First-principles data

added K atom in a-Na2Si2O5, q = +1, cell-to-cell mean by r²SCAN (remark: a learned potential made the glass) -> Q_Bader(K) at the saddle point of the migration path 0.85 e, total magnetic moment at the transition state of migration 0 μB, distance from K to its nearest atom at the transition state of migration 2.47 Å, glass strain energy at the top of the migration barrier 1.55 eV
polar o-ZrO2 with 3.12% of the cations replaced by Ca and 1.56% of the O sites left vacant as compensation, (111)-oriented film at 0% epitaxial strain, biaxial, one Zr31CaO63 special quasirandom structure, uniform switching in which polar layers become spacers and vice versa by DFT-LDA (remark: not checked against measurements) -> polarization switching barrier 39.9 meV per formula unit, energy difference between the reversed and initial states at fixed dopant positions 20.6 meV per formula unit, spontaneous polarization Ps (half the switched charge along c) 51.6 μC/cm²
BN (space group F-43m, no. 216), N-site H, defect charge -2, off-center H resembling an interstitial next to a vacancy, scattering by free carriers excluded, 1e20 defects per cm³, at 300 K within the RTA by r²SCAN + T-matrix and Boltzmann transport (remark: this method missed its lab check on dopants that give free carriers; the defect's scattering is probably a little low) -> frequency below which phonons contribute 50% of κL 6.4 THz, phonon mean free path at 50% cumulative thermal conductivity 340 nm
unimolecular decomposition of GaClBr(g) to GaBr(g) and Cl(g) by ωB97M-V//ωB97X-D3(BJ) (remark: not checked against measurements) -> D_0 2.04 eV